[SevenNet-l3i5 (machine-learned potential)] AcOPZn in P4/nmm: G_H = 34.38 GPa, polycrystalline Young's modulus (Hill) = 92.36 GPa, single-crystal elastic constant C11 = 178.4 GPa, single-crystal elastic constant C12 = 68.40 GPa, single-crystal elastic constant C13 = 73.86 GPa, single-crystal elastic constant C33 = 114.5 GPa
[PET-MAD-S 1.6+D3(BJ) (machine-learned potential)] AgAlCdHgTe4 in I-4: G_H = 13.50 GPa, polycrystalline Young's modulus (Hill) = 36.79 GPa, highest Γ-point phonon frequency of the simulation cell = 297.7 cm-1, energy relative to the composition-weighted average of AgHg2AlTe4 and AgCd2AlTe4 in their I-42m forms = 0.980 meV per atom, Poisson's ratio (Voigt–Reuss–Hill average) = 0.363, longitudinal wave velocity of the polycrystalline aggregate = 3.195 km s⁻¹
[MACE-MPA-0 (machine-learned potential)] B2CoMn2 in Cmmm: G_H = 161.2 GPa, polycrystalline Young's modulus (Hill) = 371.2 GPa, Poisson's ratio (Voigt–Reuss–Hill average) = 0.151
[PET-OMat-S+D3(BJ) (machine-learned potential)] Ga3InS6 in P1: G_H = 23.13 GPa, polycrystalline Young's modulus (Hill) = 57.22 GPa, highest Γ-point phonon frequency of the simulation cell = 394.7 cm-1, Poisson's ratio (Voigt–Reuss–Hill average) = 0.237, longitudinal wave velocity of the polycrystalline aggregate = 4.172 km s⁻¹, isotropic aggregate V_S = 2.450 km s⁻¹
[SevenNet-l3i5 (machine-learned potential)] FeNbRu2 in P4/mmm: G_H = 55.74 GPa, polycrystalline Young's modulus (Hill) = 156.7 GPa, single-crystal elastic constant C11 = 294.1 GPa, single-crystal elastic constant C12 = 263.1 GPa, single-crystal elastic constant C13 = 255.0 GPa, single-crystal elastic constant C33 = 386.3 GPa
[HSE06 hybrid DFT] Rb5CuBiSb in R3m: G_H = 4.72 GPa, polycrystalline Young's modulus (Hill) = 12.65 GPa, energy relative to the composition-weighted average of Rb5CuSb2 and Rb5CuBi2 in their R-3m forms = 0.044 meV per atom, Poisson's ratio (Voigt–Reuss–Hill average) = 0.340, longitudinal wave velocity of the polycrystalline aggregate = 2.179 km s⁻¹, isotropic aggregate V_S = 1.073 km s⁻¹
[MACE-MPA-0 (machine-learned potential)] NbO5V in P2_1/m: G_H = 41.92 GPa, polycrystalline Young's modulus (Hill) = 108.4 GPa, Poisson's ratio (Voigt–Reuss–Hill average) = 0.293, longitudinal wave velocity of the polycrystalline aggregate = 6.118 km s⁻¹, isotropic aggregate V_S = 3.308 km s⁻¹, θ_D from the mean sound velocity = 457.6 K
[MACE-MPA-0 (machine-learned potential)] CuLi4Ni7 in Pm: G_H = 43.20 GPa, polycrystalline Young's modulus (Hill) = 111.9 GPa, highest Γ-point phonon frequency of the simulation cell = 473.0 cm-1, energy relative to the composition-weighted average of Ni7Cu5 and Ni7Li5 in their Pmm2 forms = -14.75 meV per atom, Poisson's ratio (Voigt–Reuss–Hill average) = 0.296, longitudinal wave velocity of the polycrystalline aggregate = 4.973 km s⁻¹